Compound	Symmetry	Theory	Remark	Mixing energy relative to K₂Ga₃ and Na₂Ga₃ in the I4/mmm structure [meV/atom]
tetragonal KNaGa₃ intermetallic	I4/mmm, No. 139	PET-MAD-S 1.6 (machine-learned potential)	doubtful: the cell and its end members may not have kept one structure	4.078